First-principles data

Compound, Space group, Case, Functional, Remark, Formation enthalpy [eV atom⁻¹]
Ca2LaPt2PdPb3, No. 38, -, PET-OMat-S (machine-learned potential), -, -0.8
WMo2S2Se2Te2, No. 156, "P3m1 chemical order, 8% hetero-pairs", r2SCAN+rVV10, -, -0.6
Si2CSn, No. 40, -, HSE06, doubtful: it includes the strain energy of another functional's geometry, 0.5
kesterite Cu2CdSnSe4, No. 82, -, PBEsol+D3(BJ), -, -0.2
Bi2OS2, No. 129, -, rVV10, -, -0.8
In2Al6As7Sb, P3m1, -, LDA, doubtful: it includes the strain energy of another functional's geometry, -0.3
Sn4GeSSe9, No. 8, -, PET-OMat-S (machine-learned potential), doubtful: it includes the strain energy of another functional's geometry, -0.3
Pb4SSeTe2, No. 74, "Imma chemical order, 46% hetero-pairs", PBEsol, -, -0.4
Cu5SnSi, P4/mmm, -, HSE06, doubtful: it includes the strain energy of another functional's geometry, 0.0
intermetallic Hf2RhZn3, No. 99, -, r²SCAN, -, -0.4
Y4P3Bi, No. 65, -, HSE06, doubtful: it includes the strain energy of another functional's geometry, -1.6
Pt2Ni2GeSi3, No. 6, -, LDA, -, -0.6
In3Ga4BAs8, No. 156, -, MS-PBEl, doubtful: it includes the strain energy of another functional's geometry, -0.1
CoAu6Al, P4/mmm, -, PET-OMat-S (machine-learned potential), not the ground state, 0.0
TiNbC, P-3m1, P-3m1 order with 12% unlike pairs, PET-OMat-S (machine-learned potential), -, -0.6
Ti8Co3Cu, C222, -, r²SCAN, -, -0.1